First-principles data

According to harmonic transition-state theory on rev-vdW-DF2, the dissociation of adsorbed NH₃ into NH₂* and H* on Ru(0001) bearing 1.3 hexafluoroacetylacetonate per nm² (1.59 nm² cell, hfac: hexafluoroacetylacetonate) (remark: this method missed its lab check on clean surfaces' barriers; any barrier to entering the layer is left out) has a log10 of the reaction probability per collision from the gas (300 °C, if the layer doesn't block it) of -0.9.
At the harmonic transition-state theory on rev-vdW-DF2 level, the dissociation of adsorbed (CH₃)₃CNH₂ into adsorbed CH₃C(CH₂)(CH₃)NH₂ and H on the Ir(111) surface precovered with 1.9 MeCp ligands per nm² (1.61 nm² surface supercell) (remark: this method missed its lab check on clean surfaces' barriers; any barrier to entering the layer is left out; may be too fast, as any rise to the separated fragments isn't counted) shows a log10 of the reaction probability per collision from the gas (300 °C, if the layer doesn't block it) of -1.3.
At the harmonic transition-state theory on rev-vdW-DF2 level, the surface reaction MoO₂Br₂_ads → MoOBr₂_ads + O_ads on Mo(321) with 10.8 × 10¹⁴ cm⁻² of preadsorbed O (1.11 nm² surface supercell) (remark: this method missed its lab check on clean surfaces' barriers; the barrier may be too high, as the path starts above the reactants' lowest state; the saddle has no imaginary mode on a rigid slab; the surface itself rearranges; the layer rearranges into a higher form than its reference, and a lower one may exist; may be too fast, as any rise to the separated fragments isn't counted) shows a log10 of the reaction probability per collision from the gas (300 °C, if the layer doesn't block it) of 0.0.